First-principles data

At the r2SCAN+rVV10 level, the reaction [C4H9S]* + Cu(hfac)2 → hfac* + [C4H9S]Cu(hfac)* (Cu(hfac)2 = bis(hexafluoroacetylacetonato)copper) at a full inhibitor layer of butanethiol (bound by BuSH → C4H9S* + ½ H2; 6.1 per nm²) on bare Cu(111) surface (simulation cell cross-section 1.48 nm²) (remark: a surface atom is drawn up, over an unknown barrier; an inhibitor lifts off the surface, over an unknown barrier; includes a rearrangement of the surface) shows a Bader charge of the reacting S atom at the transition state of -0.39 e.

At the transition-state theory on rev-vdW-DF2//r2SCAN+rVV10 level, H2 adsorbed on a full inhibitor layer of butylamine (bound by BuNH2 → C4H10N* + ½ H2; 5.6 per nm²) on bare TiN(100) slab (1.78 nm² supercell, gas pressure 10 Pa) (remark: r2SCAN+rVV10 missed its lab check on layers' densities and losses) shows a log10 of the equilibrium fractional coverage of the molecular (non-dissociated) precursor state at 250 °C, ignoring its reactions of -10.5.

At the transition-state theory on HSE06-D3(BJ)//r2SCAN+rVV10 level, the reaction MoCl5 → MoCl4* + Cl* (opening one of the surface's Si-Si bonds) on Si(100)-(2×1):Cl with one Cl per dimer atom (1.18 nm² supercell, gas pressure 10 Pa) (remark: r2SCAN+rVV10 missed its lab check on sticking probabilities; a spin crossing wasn't calculated; an upper limit; with estimated vibrations) shows a log10 of the first-order rate constant for reaction of the adsorbed species, in s⁻¹, at 250 °C of -2.5.

At the optB88-vdW//r2SCAN+rVV10 level, the reaction C4H9S* → C4H9* + S* at a full inhibitor layer of butanethiol (bound by BuSH → C4H9S* + ½ H2; 5.0 per nm²) on 0.50 ML O/Mo(110) in the (2×1) phase (3-fold hollow sites) (simulation cell cross-section 1.82 nm²) (remark: r2SCAN+rVV10 missed its lab check on layers' densities and losses; the products may lie far above their lowest places) shows an E_rxn, adsorbed final state of 0.47 eV.

According to r2SCAN+rVV10, an inhibitor layer of butylsilane (bound by SiH3(nBu) + H* → SiC4H11* + H2) on amorphous HfO₂ film surface with an areal OH density of 6.7/nm² (simulation cell cross-section 1.19 nm²) (remark: this method missed its lab check on layers' densities and losses; one patch of a glass that a learned potential made; this layer may not form) has a saturation uptake per unit area, until sites run out or further molecules gain over 0.6 eV less than the first of 4.2 molecules per nm².

At the r2SCAN+rVV10 level, the reaction [C5H4N]* + Mo(cht)(CO)3 → [C5H4N]Mo(cht)(CO)2* + CO (Mo(cht)(CO)3 = tricarbonyl(cycloheptatriene)molybdenum) at a full inhibitor layer of pyridine (bound by pyridine → C5H4N* + ½ H2; 4.7 per nm²) on bare W(110) surface (simulation cell cross-section 1.48 nm²) (remark: not checked against measurements; a higher saddle may lie on the way; a spectator ligand has slipped on or left its metal; an unconfirmed saddle) shows a transition-state energy referenced to the reactants at infinite separation of 2.08 eV and a reaction barrier from the adsorbed state of 2.71 eV.

According to transition-state theory on r2SCAN+rVV10, the reaction C6H6O3P* + H* → PhPO3H2 at a full inhibitor layer of phenylphosphonic acid (bound by PhPO3H2 + OH* → PC6H6O3* + H2O; 3.4 per nm²) on amorphous SiO2 with 4.1 OH per nm² (1.45 nm² cell) (remark: this method missed its lab check on layers' densities and losses; one patch of a glass that a learned potential made; the loss may only thin the layer; the saddle may be that of another motion; the slab has a lower form) has a log₁₀ of the net reaction rate per surface site (s⁻¹) at 150 °C, side reactions ignored of -22.9, a log₁₀ of the net reaction rate per surface site (s⁻¹) at 250 °C, side reactions ignored of -14.5, a log₁₀ of the net reaction rate per surface site (s⁻¹) at 350 °C, side reactions ignored of -8.8 and a log₁₀ of the net reaction rate per surface site (s⁻¹) at 450 °C, side reactions ignored of -4.8.

At the transition-state theory on optB88-vdW//r2SCAN+rVV10 level, the reaction TiBr4 → TiBr3* + Br* at a full inhibitor layer of aniline (bound by aniline → C6H6N* + ½ H2; 1.9 per nm²), less one molecule per cell, on bare Ru(0001) surface (1.57 nm² supercell, gas pressure 10 Pa) (remark: not checked against measurements; from a constrained structure, not a true saddle; other bonds change too; with estimated vibrations) shows a log10 of the back-reaction rate constant in s⁻¹ at 400 °C of 9.2.